Computed values

According to DD-PBE0, Cl_O in low-density a-InGaZnO4 (4.75 g/cm³) (threefold O site in the pristine host, with Ga at 1.83 Å, Zn at 2.00 Å and In at 2.06 Å) (remark: a learned potential made the glass; not checked against measurements; one site in one model) has an incorporation energy of ½Cl2 into the O vacancy (initial charge 0, final charge +1, Fermi energy at the CBM, negative if exothermic) of -1.56 eV and an incorporation energy of ½Cl2 into the O vacancy (initial charge +2, final charge +1, Fermi energy at the CBM, negative if exothermic) of -3.46 eV.